{"compound": "gaseous WF5(OH)⁻", "system": "doublet, anion of: pentafluoro(hydroxo)tungsten", "method": "ωB97X-D3(BJ)", "widest F–W–O angle [degrees]": 179}